{"formula": "Ni2PdW", "sg": "I-4m2, No. 119", "xc": "PBEsol", "DOS near EF (about ±0.2 eV) [states/eV per atom]": 0.641, "average vF [10⁵ m/s]": 3.370, "Voigt–Reuss–Hill shear modulus [GPa]": 103.4, "VRH Young's modulus [GPa]": 275.0, "elastic modulus C11 [GPa]": 342.8, "elastic modulus C12 [GPa]": 258.9}
{"formula": "Be4NaAs3", "sg": "R-3m, No. 166", "xc": "r2SCAN", "lattice parameter a [Å]": 3.778, "cell parameter along the c axis [Å]": 31.08, "density ρ [g/cm^3]": 3.680, "mean NN distance [Å]": 2.320}
{"formula": "InAl2PN2", "sg": "P3m1", "xc": "r2SCAN", "density ρ [g/cm^3]": 4.180, "mean NN distance [Å]": 1.982, "lattice parameter a [Å]": 3.486, "cell parameter along the c axis [Å]": 8.597, "average nearest-neighbor distance at the 4-coordinate N site [Å]": 2.059}
{"formula": "chalcopyrite AgGaSe2", "sg": "I-42d", "case": "+0.8% uniaxial strain along [110]", "xc": "r2SCAN", "frequency of the lowest Γ-point optical mode (negative values denote imaginary frequencies) [1/cm]": 24.74}
{"formula": "Pt2InGa", "sg": "P4/mmm", "xc": "optPBE-vdW", "frequency of the lowest Γ-point optical mode (negative values denote imaginary frequencies) [1/cm]": 33.89}
{"formula": "InSbS3", "sg": "Cmc2_1, No. 36", "case": "keeping the InSbSe3 lattice", "xc": "HISS", "calculated band gap Eg [eV]": 1.3}
{"formula": "Au3RbTe2", "sg": "P-3m1, No. 164", "xc": "PBEsol", "frequency of the lowest Γ-point optical mode (negative values denote imaginary frequencies) [1/cm]": 18.83, "average ε∞": 8.233, "long-wavelength refractive index n∞ averaged over polarisation directions": 2.869, "optical birefringence (extraordinary minus ordinary)": -0.344}
{"formula": "Zr2PtCuAl4", "sg": "Amm2", "xc": "PET-MAD-S 1.6 (machine-learned potential)", "remark": "without LO-TO splitting", "highest phonon wavenumber at q = 0 (without LO–TO splitting) [1/cm]": 420}